Calculated properties

According to GLLB-SC, trigonal PbMgS2 in P3m1 (at 2 gigapascals) has a directional harmonic mean hole mass ⟨1/m_h*⟩⁻¹ of 0.676 m0.
At the MS0 level, orthorhombic CsKNb2O6 in Amm2 shows a directional harmonic mean hole mass ⟨1/m_h*⟩⁻¹ of 1.845 m0.
According to LDA, trigonal SnSeO in P31 has a directional harmonic mean hole mass ⟨1/m_h*⟩⁻¹ of 1.259 m0.
According to PBEsol, monoclinic La2FeAlO6 in C2/m (+3% biaxial strain parallel to (001), zero out-of-plane strain) (remark: doubtful) has a directional harmonic mean hole mass ⟨1/m_h*⟩⁻¹ of 1.730 m0.